{"compound": "InGaZnO4", "space_group": "P2/m", "system": "Al on Ga's site next to interstitial F, Ga and Zn ordered in rows, charge 0, spin 1/2, about C1 symmetry, nucleus: Zn with 5 O at 1.96 to 2.20 Å, 2.2 Å from the atom with the most spin", "method": "PBEsol on HSE06 geometries", "CQ(⁶⁷Zn) [MHz]": -7.50, "∫(ρ↑ − ρ↓) dV over the atom's Voronoi cell [electrons]": 0.014}